With DD-r2SCANH, we obtain for Se substituting for Cl (site 1 of 2) in CuGaCl2I2 [P1] (1 in 12) (remark: doubtful) a calculated largest energy gap near the Fermi level of 2.810 eV.
Calculations on A15 Nb3Al [Pm-3n] with GGA-PBEsol yield a V/N of 17.0 Å3/atom.
With rVV10, we obtain for the (0001) surface of MgNiO3 [R-3] (9.0 Å film) an electron affinity χ of 6.21 eV.
Calculations on Mg₃CdSeTe₃ [Amm2, no. 38] with GGA-PBEsol (remark: doubtful) yield an average high-frequency dielectric constant of 6.104 and an orientationally averaged refractive index in the long-wavelength limit of 2.471.
With GGA-PBEsol, we obtain for YScNb₂O₈ [I-4, no. 82] a V/N of 11.4 Å3/atom.
Calculations on neutral antisite Al on the Mg sublattice (Al(Mg)) (site 2 of 2) in Mg₃Pd₁₂Al [P4/mmm, no. 123] (pure-element reservoirs, 32-atom supercell) with r2SCAN-L (remark: doubtful: it includes the strain energy of another functional's geometry) yield an E_f of -0.53 eV.
Calculations on a free-standing 2D crystal of Sn₃S₄Se₂ [C2/m, no. 12] (2 layers thick) with HSE06@PBE yield an ionization potential of 6.63 eV.
Calculations on TiTaGe [I4/mmm, no. 139] with GGA-PBEsol yield a DOS within ~0.4 eV of E_F of 0.614 states/eV per atom.
Calculations on a neutral W-on-Nb antisite (site 2 of 3) in Nb5W3 [P4/mmm] (32-atom cell) with r²SCAN yield a DOS within ~0.4 eV of E_F of 0.853 states/eV per atom.
With r²SCAN, we obtain for a Zr dopant on a Hf site (Zr(Hf)) in hafnium digermanide [C2/c, no. 15] (1 out of 10) a cell parameter a of 3.789 Å, a b of 15.06 Å, a c-axis lattice parameter of 3.750 Å, an average bond length at the dopant site (10 nearest neighbors) of 2.886 Å and a change in cell volume per atom of 0.240 %.
Calculations on a slab model of the (110) surface of zirconium oxide (thickness t ≈ 7 Å) with mBEEF yield an electron affinity χ of 2.11 eV.
With r²SCAN, we obtain for the (110) surface of Ir3Co4Pt [P4mm] (9.3 Å film) a vacuum work function of 5.13 eV.